Computed values

Li2MnF5 (C2/c) by r²SCAN+U -> largest atomic moment 3.29 μB, magnetisation 0.00 T, lead of parallel spins over the best other order -9 meV per magnetic atom
ZrCoGe (Pnma) by r2SCAN -> largest atomic moment 1.19 μB, magnetisation 0.00 T, size of the spin polarisation at Fermi level 0.00 %, lead of parallel spins over the best other order -11 meV per magnetic atom
MnCo₅Ga₂ (P4/mmm, no. 123) by r2SCAN -> largest atomic moment 3.26 μB, magnetisation 1.29 T, size of the spin polarisation at Fermi level 6 %, lead of parallel spins over the best other order 102 meV per magnetic atom
YMnAl (Imma, no. 74) by r2SCAN -> largest atomic moment 3.82 μB, magnetisation 0.00 T, size of the spin polarisation at Fermi level 0.00 %, lead of parallel spins over the best other order -59 meV per magnetic atom